Compound  Space group  Case  Method  Remark  Highest-frequency Γ mode without LO–TO splitting [cm-1]
BeMn4Se2Te3  Cm  on the lattice of BeCd4Se2Te3  r2SCAN  without LO-TO splitting  411
Br2I4Li2Th  C2/m  -  r2SCAN  without LO-TO splitting  276
In3Al2P2As3  R3m  on the lattice of In3Ga2P2As3  r2SCAN  without LO-TO splitting  433
Y2VPt3  R-3m  -  PBEsol  without LO-TO splitting  237
C2NbTi  P-6m2  -  HISS  without LO-TO splitting  695
In2N  R-3m  -  r2SCAN+D3(BJ)  without LO-TO splitting  319
GaPd  Pnma  -  PET-MAD-S 1.6 (machine-learned potential)  without LO-TO splitting  222
Cd2MgS3  P3m1  -3% biaxial strain in the (0001) plane, other dimensions held  r2SCAN  without LO-TO splitting  406
Bi2MgO6  C2/m  -  HSE06  without LO-TO splitting  714
AlB2-type B2Sc  P6/mmm  +1.6% biaxial strain in the (0001) plane, other dimensions held  HSE06  without LO-TO splitting  782
F6NaTa  Fm-3m  -  B3PW91  without LO-TO splitting  704
CaCdHP  R-3m  -  PBEsol  without LO-TO splitting  1182